Simulation summary

SiF2 adsorbed on Ir(100) by detailed balance with unit sticking on optB88-vdW//rev-vdW-DF2 (remark: the same calculation in rev-vdW-DF2 missed its lab check on binding energies) -> log10 of the rate constant for desorption in s⁻¹ at 200 °C -17.6, log10 of the rate constant for desorption in s⁻¹ at 300 °C -11.7, log10 of the rate constant for desorption in s⁻¹ at 400 °C -7.5
CH2NH adsorbed on Al/Ru-terminated RuAl(110) by detailed balance with unit sticking on optB88-vdW//rev-vdW-DF2 (remark: the same calculation in rev-vdW-DF2 missed its lab check on binding energies) -> log10 of the rate constant for desorption in s⁻¹ at 200 °C -1.2, log10 of the rate constant for desorption in s⁻¹ at 300 °C 2.1, log10 of the rate constant for desorption in s⁻¹ at 400 °C 4.4
CH3N(CH3)CH2CH2NCH2 adsorbed on CoSi2(110) exposing both Co and Si atoms by detailed balance with unit sticking on optB88-vdW//rev-vdW-DF2 (remark: the same calculation in rev-vdW-DF2 missed its lab check on binding energies) -> log10 of the rate constant for desorption in s⁻¹ at 200 °C -7.4, log10 of the rate constant for desorption in s⁻¹ at 300 °C -2.6, log10 of the rate constant for desorption in s⁻¹ at 400 °C 0.8
cyclo[C(CH3)(SiI3)CHCHCHCH] on the Si-terminated (021) surface of ZrSi2 (c < a < b setting) by detailed balance with unit sticking on optB88-vdW//rev-vdW-DF2 (remark: the same calculation in rev-vdW-DF2 missed its lab check on binding energies) -> log10 of the rate constant for desorption in s⁻¹ at 200 °C 6.2, log10 of the rate constant for desorption in s⁻¹ at 300 °C 8.6, log10 of the rate constant for desorption in s⁻¹ at 400 °C 10.2
Al(N(CH3)2)2(hfac) adsorbed on Al/Cu-terminated η2-CuAl(001) (axes b < c < a), hfac: hexafluoroacetylacetonate by detailed balance with unit sticking on rev-vdW-DF2 (remark: this method missed its lab check on binding energies) -> log10 of the rate constant for desorption in s⁻¹ at 200 °C -18.3, log10 of the rate constant for desorption in s⁻¹ at 300 °C -11.3, log10 of the rate constant for desorption in s⁻¹ at 400 °C -6.5
AlI adsorbed on the Al/Cu-terminated (101) surface of θ-CuAl2 by detailed balance with unit sticking on RPBE//rev-vdW-DF2 (remark: the same calculation in rev-vdW-DF2 missed its lab check on binding energies) -> log10 of the rate constant for desorption in s⁻¹ at 200 °C -1.8, log10 of the rate constant for desorption in s⁻¹ at 300 °C 1.3, log10 of the rate constant for desorption in s⁻¹ at 400 °C 3.4
Al(C2H5)2Cl adsorbed on the (110) facet of Al3Ta with Al as the terminating layer by detailed balance with unit sticking on r2SCAN+rVV10//rev-vdW-DF2 (remark: the same calculation in rev-vdW-DF2 missed its lab check on binding energies; some starts fell apart, so it may be short-lived) -> log10 of the rate constant for desorption in s⁻¹ at 200 °C -1.1, log10 of the rate constant for desorption in s⁻¹ at 300 °C 2.2
adsorbed C2H2 on the Al-terminated ZrAl3(110) slab in the D0₂₃ structure by detailed balance with unit sticking on optB88-vdW//rev-vdW-DF2 (remark: the same calculation in rev-vdW-DF2 missed its lab check on binding energies) -> log10 of the rate constant for desorption in s⁻¹ at 200 °C -8.7, log10 of the rate constant for desorption in s⁻¹ at 300 °C -4.2, log10 of the rate constant for desorption in s⁻¹ at 400 °C -1.0
Si2Cl6 adsorbed on tetragonal MoSi2(110) with mixed Mo/Si termination by detailed balance with unit sticking on rev-vdW-DF2 (remark: this method missed its lab check on binding energies) -> log10 of the rate constant for desorption in s⁻¹ at 200 °C -4.3, log10 of the rate constant for desorption in s⁻¹ at 300 °C -0.5, log10 of the rate constant for desorption in s⁻¹ at 400 °C 2.0
SiBrI3 adsorbed on the (110) facet of Mo5Si3 with Si as the terminating layer by detailed balance with unit sticking on RPBE//rev-vdW-DF2 (remark: the same calculation in rev-vdW-DF2 missed its lab check on binding energies) -> log10 of the rate constant for desorption in s⁻¹ at 200 °C 11.3, log10 of the rate constant for desorption in s⁻¹ at 300 °C 12.4, log10 of the rate constant for desorption in s⁻¹ at 400 °C 13.1
Rh(MeCp)(chd) adsorbed on Rh(100), chd: 1,3-cyclohexadiene by detailed balance with unit sticking on rev-vdW-DF2 (remark: this method missed its lab check on binding energies; an adsorbed state has a lower form, perhaps behind a barrier) -> log10 of the rate constant for desorption in s⁻¹ at 200 °C -1.3, log10 of the rate constant for desorption in s⁻¹ at 300 °C 1.9, log10 of the rate constant for desorption in s⁻¹ at 400 °C 4.2
(CH3)2NNH2 adsorbed on the Co(0001) surface by detailed balance with unit sticking on optB88-vdW//rev-vdW-DF2 (remark: the same calculation in rev-vdW-DF2 missed its lab check on binding energies) -> log10 of the rate constant for desorption in s⁻¹ at 200 °C 4.2, log10 of the rate constant for desorption in s⁻¹ at 300 °C 6.5, log10 of the rate constant for desorption in s⁻¹ at 400 °C 8.1
CH3F adsorbed on the (10-11) facet of Ni2Al3 with Al as the terminating layer by detailed balance with unit sticking on optB88-vdW//rev-vdW-DF2 (remark: the same calculation in rev-vdW-DF2 missed its lab check on binding energies) -> log10 of the rate constant for desorption in s⁻¹ at 200 °C 11.0, log10 of the rate constant for desorption in s⁻¹ at 300 °C 11.5, log10 of the rate constant for desorption in s⁻¹ at 400 °C 11.8
C2H4 adsorbed on HfN(100) exposing both Hf and N atoms by detailed balance with unit sticking on RPBE//rev-vdW-DF2 (remark: the same calculation in rev-vdW-DF2 missed its lab check on binding energies) -> log10 of the rate constant for desorption in s⁻¹ at 200 °C 10.7, log10 of the rate constant for desorption in s⁻¹ at 300 °C 11.6, log10 of the rate constant for desorption in s⁻¹ at 400 °C 12.3